Compound & Symmetry & System & Theory & Remark & E$_{f}$ [eV] \\
\hline
CoFe & No. 12 & neutral vacant Co site (Va$_{\mathrm{Co}}$) (14-fold site), 24-atom host supercell, Co-rich regime & r2SCAN meta-GGA & doubtful: it includes the strain energy of another functional's geometry & 2.22 \\
BiSbSe$_{2}$Te & No. 160 & neutral Bi-on-Sb antisite defect (Bi$_{\mathrm{Sb}}$), 35-atom host supercell, chemical potentials taken from the elemental phases & revPBE+D3 & doubtful: it includes the strain energy of another functional's geometry & -0.27 \\
willemite-II silicon nitride & - & neutral Li interstitial (Li$_{\mathrm{i}}$), 28-atom host supercell, chemical potentials taken from the elemental phases & r2SCAN+rVV10 & doubtful: it includes the strain energy of another functional's geometry & 4.65 \\
WSn$_{3}$S$_{8}$ & No. 166 & neutral vacant S site (Va$_{\mathrm{S}}$) (next to 3 Sn), 24-atom host supercell, chemical potentials taken from the elemental phases & DFT (PBE) & - & -0.68 \\
molybdenum mononitride & No. 194 & neutral vacant Mo site (Va$_{\mathrm{Mo}}$) (site 1 of 2), 32-atom host supercell, N-rich regime & RPBE & doubtful: it includes the strain energy of another functional's geometry & -0.12 \\
ZrSeTe & No. 156 & neutral H interstitial (H$_{\mathrm{i}}$), 27-atom host supercell, chemical potentials taken from the elemental phases & PBE+D3(BJ) & - & 0.39 \\
Pt$_{3}$TeSe$_{5}$ & No. 8 & neutral vacant Se site (Va$_{\mathrm{Se}}$) (site 4 of 5), 27-atom host supercell, chemical potentials taken from the elemental phases & optB88-vdW & doubtful: it includes the strain energy of another functional's geometry & 2.07 \\
Cu2Al3 & P-3m1 & neutral Cu interstitial, 45-atom cell, Al-rich & r2SCAN meta-GGA & doubtful & 0.46 \\
ordered Ga$_{0.6}$Al$_{0.4}$As & No. 160 & neutral vacant As site (Va$_{\mathrm{As}}$) (site 3 of 5), 40-atom host supercell, chemical potentials taken from the elemental phases & r2SCAN meta-GGA & doubtful: it includes the strain energy of another functional's geometry & 3.78 \\
BiSb3SeTe5 & Cm & neutral Sb vacancy (site 3 of 3), 30-atom cell, from the pure elements & MACE-MPA-0+D3(BJ) (machine-learned potential) & - & 1.24 \\
Zr$_{3}$PtS$_{4}$Te$_{4}$ & No. 6 & neutral vacant Zr site (Va$_{\mathrm{Zr}}$) (site 2 of 3), 24-atom host supercell, chemical potentials taken from the elemental phases & r2SCAN+rVV10 & doubtful: it includes the strain energy of another functional's geometry & 6.00 \\
ordered NbSe$_{1.5}$Te$_{0.5}$ & No. 156 & neutral vacant Se site (Va$_{\mathrm{Se}}$) (site 1 of 3), referenced to the elemental phases, 24 atoms per supercell, biaxial ε$_{∥}$ = +1% in (0001) & optB88-vdW & doubtful: it includes the strain energy of another functional's geometry & 2.42 \\
ordered Sn$_{0.125}$Ge$_{0.875}$ & No. 38 & neutral Sn-on-Ge antisite defect (Sn$_{\mathrm{Ge}}$) (site 5 of 5), 32-atom host supercell, Sn-rich regime & DFT (PBEsol) & - & 0.02 \\
CoNi$_{3}$SiGe$_{3}$ & No. 6 & neutral Si-on-Ni antisite defect (Si$_{\mathrm{Ni}}$) (next to 2 Co, 4 Ge, 2 Ni and 2 Si), 32-atom host supercell, chemical potentials taken from the elemental phases & MACE-MPA-0 (machine-learned potential) & - & 1.87 \\
Ti$_{9}$WGe$_{6}$ & No. 38 & neutral vacant Ge site (Va$_{\mathrm{Ge}}$) (site 4 of 4), 32-atom host supercell, chemical potentials taken from the elemental phases & DFT (PBE) & - & 3.49 \\
ordered Ge$_{0.25}$Si$_{0.75}$O$_{2}$ & No. 10 & neutral vacant Si site (Va$_{\mathrm{Si}}$) (site 2 of 2), 48-atom host supercell, chemical potentials taken from the elemental phases & MACE-MPA-0 (machine-learned potential) & - & 13.16 \\